Calculated properties

Q: What does WC give for AuK5IBr3 (Cm) (remark: doubtful: it includes the strain energy of another functional's geometry)?
A: The energy of mixing from K5AuI4 and K5AuBr4 in the C2/m structure is 2.784 meV/atom.